DFT (r2SCAN) run on GeS (P4_2/mnm) finished: ∂Eg/∂p = -136 meV/GPa, calculated band gap volume deformation potential = 4.00 eV, calculated volume deformation potential of the minimum direct band gap = 4.00 eV, bulk modulus −V(∂P/∂V) = 29.5 GPa; vs measured: GeS (alpha-SnS type, Pnma): bulk modulus 40.7 GPa
DFT (r2SCAN) run on CdGa4As4S (R3m) finished: ∂Eg/∂p = 98.4 meV/GPa, calculated band gap volume deformation potential = -6.85 eV, calculated volume deformation potential of the minimum direct band gap = -6.85 eV, bulk modulus −V(∂P/∂V) = 69.6 GPa
DFT (r2SCAN) run on KDy(CO3)2 (C2/c) (remark: 4f levels left out) finished: ∂Eg/∂p = 42.5 meV/GPa, calculated band gap volume deformation potential = -2.49 eV, calculated volume deformation potential of the minimum direct band gap = -2.49 eV, bulk modulus −V(∂P/∂V) = 58.6 GPa
r²SCAN+rVV10 run on HfGeCl6 (P-31c) finished: ∂Eg/∂p = -135 meV/GPa, calculated band gap volume deformation potential = 2.02 eV, calculated volume deformation potential of the minimum direct band gap = 1.43 eV, bulk modulus −V(∂P/∂V) = 15.0 GPa
DFT (r2SCAN) run on PdGaRhO6 (P4_2nm) finished: ∂Eg/∂p = -5.0 meV/GPa, calculated band gap volume deformation potential = 1.12 eV, calculated volume deformation potential of the minimum direct band gap = 0.95 eV, slope of ln(magnetic moment) vs. ln(volume) = 0.69, bulk modulus −V(∂P/∂V) = 227 GPa
r²SCAN+U+rVV10 run on Co(NO3)2·2H2O (P2_1/c) finished: ∂Eg/∂p = -58.1 meV/GPa, calculated band gap volume deformation potential = 1.60 eV, calculated volume deformation potential of the minimum direct band gap = 1.41 eV, slope of ln(magnetic moment) vs. ln(volume) = 0.01, bulk modulus −V(∂P/∂V) = 27.5 GPa
DFT (r2SCAN) run on K2PtH4 (P4_2/mnm) finished: ∂Eg/∂p = 72.4 meV/GPa, calculated band gap volume deformation potential = -1.30 eV, calculated volume deformation potential of the minimum direct band gap = -1.30 eV, bulk modulus −V(∂P/∂V) = 17.9 GPa
DFT (r2SCAN) run on Ba3MoO6 (P2_1/c) finished: ∂Eg/∂p = 12.9 meV/GPa, calculated band gap volume deformation potential = -1.33 eV, calculated volume deformation potential of the minimum direct band gap = -1.60 eV, bulk modulus −V(∂P/∂V) = 103 GPa
r²SCAN+U run on Nb2MoO6 (P2/c) finished: ∂Eg/∂p = -5.0 meV/GPa, calculated band gap volume deformation potential = 0.90 eV, calculated volume deformation potential of the minimum direct band gap = 1.84 eV, slope of ln(magnetic moment) vs. ln(volume) = 0.18, bulk modulus −V(∂P/∂V) = 178 GPa
DFT (r2SCAN) run on Sr3Ga3Ge2NbO14 (P321) finished: ∂Eg/∂p = 29.9 meV/GPa, calculated band gap volume deformation potential = -2.99 eV, calculated volume deformation potential of the minimum direct band gap = -2.38 eV, bulk modulus −V(∂P/∂V) = 99.9 GPa
r²SCAN+rVV10 run on AcBrCl2 (Pm) finished: ∂Eg/∂p = -11.0 meV/GPa, calculated band gap volume deformation potential = 0.34 eV, calculated volume deformation potential of the minimum direct band gap = 1.01 eV, bulk modulus −V(∂P/∂V) = 30.6 GPa
DFT (r2SCAN) run on SrMg2Hf2O7 (I4/mmm) finished: ∂Eg/∂p = 11.9 meV/GPa, calculated band gap volume deformation potential = -1.89 eV, calculated volume deformation potential of the minimum direct band gap = -0.71 eV, bulk modulus −V(∂P/∂V) = 159 GPa